orthorhombic Mn-Co compound Mn3Co in Cmcm; r2SCAN meta-GGA; mean Bader charge on manganese atoms 0.19 e; mean Bader charge on cobalt atoms -0.57 e
Sr2Bi2O5 in P21/m; r2SCAN meta-GGA; mean Bader charge on strontium atoms 1.63 e; mean Bader charge on bismuth atoms 1.65 e; mean Bader charge on oxygen atoms -1.31 e
tetragonal Al2Rh2NiFeTi2 in P-4m2; r2SCAN meta-GGA; mean Bader charge on titanium atoms 1.45 e; mean Bader charge on iron atoms -0.92 e; mean Bader charge on nickel atoms -1.01 e; mean Bader charge on rhodium atoms -2.21 e; mean Bader charge on aluminum atoms 1.72 e
Sr5Si3 in I4/mcm; r2SCAN meta-GGA; mean Bader charge on strontium atoms 1.26 e; mean Bader charge on silicon atoms -2.10 e
LiPaCl6 in C2/m; r²SCAN+rVV10; mean Bader charge on lithium atoms 0.92 e; mean Bader charge on protactinium atoms 2.67 e; mean Bader charge on chlorine atoms -0.60 e
monoclinic calcium vanadium oxide (CaV4O8) in C2/m; r²SCAN+U; mean Bader charge on calcium atoms 1.66 e; mean Bader charge on vanadium atoms 2.05 e; mean Bader charge on oxygen atoms -1.23 e
rhombohedral Y6AtO12 in R-3; r2SCAN meta-GGA; mean Bader charge on yttrium atoms 2.24 e; mean Bader charge on astatine atoms 2.97 e; mean Bader charge on oxygen atoms -1.37 e
rhombohedral Sc-Ni-Pd-Ag compound Sc4NiPd2Ag in R-3m; r2SCAN meta-GGA; mean Bader charge on scandium atoms 1.56 e; mean Bader charge on nickel atoms -1.48 e; mean Bader charge on palladium atoms -1.76 e; mean Bader charge on silver atoms -1.23 e
triclinic C18H17FO2S in P-1; r²SCAN+rVV10; mean Bader charge on carbon atoms 0.05 e; mean Bader charge on hydrogen atoms 0.06 e; mean Bader charge on oxygen atoms -1.25 e; mean Bader charge on sulfur atoms 1.39 e; mean Bader charge on fluorine atoms -0.69 e
cubic Sc-Zr-Fe compound ScZrFe2 in Fm-3m; r2SCAN meta-GGA; mean Bader charge on scandium atoms 1.40 e; mean Bader charge on zirconium atoms 1.07 e; mean Bader charge on iron atoms -1.24 e
rhombohedral Y-Au-Sn compound Y2Au3Sn2 in R-3m; r2SCAN meta-GGA; mean Bader charge on yttrium atoms 1.74 e; mean Bader charge on gold atoms -1.17 e; mean Bader charge on tin atoms 0.02 e
orthorhombic Ca-Pd-Pt-Al compound CaPdPtAl5 in Imm2; r2SCAN meta-GGA; mean Bader charge on calcium atoms 1.42 e; mean Bader charge on palladium atoms -3.58 e; mean Bader charge on platinum atoms -4.24 e; mean Bader charge on aluminum atoms 1.28 e
tetragonal cesium tin iodide in P4/mbm; r²SCAN+rVV10; mean Bader charge on cesium atoms 0.85 e; mean Bader charge on tin atoms 0.97 e; mean Bader charge on iodine atoms -0.61 e
orthorhombic V-Rh-Pt compound VRh3Pt2 in Cmmm; r2SCAN meta-GGA; mean Bader charge on vanadium atoms 1.29 e; mean Bader charge on rhodium atoms -0.20 e; mean Bader charge on platinum atoms -0.35 e
monoclinic potassium lithium thallium bromide (KLiTlBr3) in P21/m; r²SCAN+rVV10; mean Bader charge on potassium atoms 0.85 e; mean Bader charge on lithium atoms 0.89 e; mean Bader charge on thallium atoms 0.67 e; mean Bader charge on bromine atoms -0.80 e
CsCu2I3 in Cmcm; r²SCAN+rVV10; mean Bader charge on cesium atoms 0.83 e; mean Bader charge on copper atoms 0.36 e; mean Bader charge on iodine atoms -0.52 e
K2AtBr in R-3m; r²SCAN+rVV10; mean Bader charge on potassium atoms 0.83 e; mean Bader charge on astatine atoms -0.80 e; mean Bader charge on bromine atoms -0.85 e
Y4InTe2Se in P2/m; r²SCAN+rVV10; mean Bader charge on yttrium atoms 1.66 e; mean Bader charge on indium atoms -2.04 e; mean Bader charge on tellurium atoms -1.49 e; mean Bader charge on selenium atoms -1.61 e
cubic rubidium mercury nickel fluoride (Rb2HgNiF6) in Fm-3m; r²SCAN+U; mean Bader charge on rubidium atoms 0.91 e; mean Bader charge on mercury atoms 1.32 e; mean Bader charge on nickel atoms 1.50 e; mean Bader charge on fluorine atoms -0.77 e
monoclinic SnAg2SrSe2S2 in C2; r²SCAN+rVV10; mean Bader charge on silver atoms 0.34 e; mean Bader charge on strontium atoms 1.58 e; mean Bader charge on tin atoms 1.43 e; mean Bader charge on selenium atoms -0.87 e; mean Bader charge on sulfur atoms -0.98 e
monoclinic scandium zirconium carbide (Sc5ZrC4) in C2/m; r2SCAN meta-GGA; mean Bader charge on scandium atoms 1.38 e; mean Bader charge on zirconium atoms 1.99 e; mean Bader charge on carbon atoms -2.22 e
orthorhombic potassium lithium plutonium telluride (KLiPu2Te4) in Cmcm; r²SCAN+rVV10; mean Bader charge on potassium atoms 0.82 e; mean Bader charge on lithium atoms 0.87 e; mean Bader charge on plutonium atoms 1.61 e; mean Bader charge on tellurium atoms -1.23 e
hexagonal potassium barium lanthanum fluoride (KBaLaF6) in P-6; r2SCAN meta-GGA; mean Bader charge on potassium atoms 0.89 e; mean Bader charge on barium atoms 1.71 e; mean Bader charge on lanthanum atoms 2.38 e; mean Bader charge on fluorine atoms -0.83 e
Ni6AsP in Amm2; r2SCAN meta-GGA; mean Bader charge on nickel atoms 0.09 e; mean Bader charge on arsenic atoms -0.21 e; mean Bader charge on phosphorus atoms -0.33 e